Simulation summary

UK2O2Br4 in C2/m by r2SCAN+rVV10 -> main component Vzz of the EFG tensor at K 0.46 ×10²¹ V/m², EFG asymmetry parameter η at the K site 0.75, unsigned quadrupole coupling constant (QCC) of K 0.664 MHz, position of the highest-frequency peak in the potassium NQR spectrum 0.362 MHz, main component Vzz of the EFG tensor at U 67.2 ×10²¹ V/m², EFG asymmetry parameter η at the U site 0.11
Zn3AuPtRhZr3 in P-6 by DFT (r2SCAN) -> main component Vzz of the EFG tensor at Zr 4.07 ×10²¹ V/m², EFG asymmetry parameter η at the Zr site 0.52, unsigned quadrupole coupling constant (QCC) of Zr 17.3 MHz, position of the highest-frequency peak in the zirconium NQR spectrum 4.96 MHz, main component Vzz of the EFG tensor at Rh 15.5 ×10²¹ V/m², EFG asymmetry parameter η at the Rh site 0.00
RbZnI3 in Cmc21 by r2SCAN+rVV10 -> main component Vzz of the EFG tensor at Rb 1.58 ×10²¹ V/m², EFG asymmetry parameter η at the Rb site 0.06, unsigned quadrupole coupling constant (QCC) of Rb 5.11 MHz, position of the highest-frequency peak in the rubidium NQR spectrum 2.55 MHz, main component Vzz of the EFG tensor at Zn -2.66 ×10²¹ V/m², EFG asymmetry parameter η at the Zn site 0.42
GdAg2InO4 in P-3m1 by DFT (r2SCAN) -> main component Vzz of the EFG tensor at In 10.5 ×10²¹ V/m², EFG asymmetry parameter η at the In site 0.00, unsigned quadrupole coupling constant (QCC) of In 196 MHz, position of the highest-frequency peak in the indium NQR spectrum 32.7 MHz
In3RuMgLa in Pmma by DFT (r2SCAN) -> main component Vzz of the EFG tensor at La 7.46 ×10²¹ V/m², EFG asymmetry parameter η at the La site 0.63, unsigned quadrupole coupling constant (QCC) of La 37.1 MHz, position of the highest-frequency peak in the lanthanum NQR spectrum 7.62 MHz, main component Vzz of the EFG tensor at Mg -2.82 ×10²¹ V/m², EFG asymmetry parameter η at the Mg site 0.21
Ir4Rh2Co3 in C2/m by DFT (r2SCAN) -> main component Vzz of the EFG tensor at Rh -3.25 ×10²¹ V/m², EFG asymmetry parameter η at the Rh site 0.43
Zn3Fr2I8 in Cm by r2SCAN+rVV10 -> main component Vzz of the EFG tensor at Fr -7.20 ×10²¹ V/m², EFG asymmetry parameter η at the Fr site 0.47
ZnRbBr3 in Cmc2_1 by r2SCAN+rVV10 -> main component Vzz of the EFG tensor at Rb 2.06 ×10²¹ V/m², EFG asymmetry parameter η at the Rb site 0.09, unsigned quadrupole coupling constant (QCC) of Rb 6.66 MHz, position of the highest-frequency peak in the rubidium NQR spectrum 3.33 MHz, main component Vzz of the EFG tensor at Zn -3.62 ×10²¹ V/m², EFG asymmetry parameter η at the Zn site 0.40
MnPSe3 in C2/m by r2SCAN+rVV10 -> main component Vzz of the EFG tensor at Mn -1.13 ×10²¹ V/m², EFG asymmetry parameter η at the Mn site 0.06, unsigned quadrupole coupling constant (QCC) of Mn 9.01 MHz, position of the highest-frequency peak in the manganese NQR spectrum 2.70 MHz, main component Vzz of the EFG tensor at P -0.35 ×10²¹ V/m², EFG asymmetry parameter η at the P site 0.07
SnAlAg2Se4 in I-4 by r2SCAN+rVV10 -> main component Vzz of the EFG tensor at Se 13.0 ×10²¹ V/m², EFG asymmetry parameter η at the Se site 0.96
TaZrBa2S6 in P2_1/c by DFT (r2SCAN) -> main component Vzz of the EFG tensor at Ba 3.43 ×10²¹ V/m², EFG asymmetry parameter η at the Ba site 0.77, unsigned quadrupole coupling constant (QCC) of Ba 19.6 MHz, position of the highest-frequency peak in the barium NQR spectrum 10.7 MHz
Zr3CoP2 in Pnma by DFT (r2SCAN) -> main component Vzz of the EFG tensor at Co -2.82 ×10²¹ V/m², EFG asymmetry parameter η at the Co site 0.92, unsigned quadrupole coupling constant (QCC) of Co 28.6 MHz, position of the highest-frequency peak in the cobalt NQR spectrum 5.58 MHz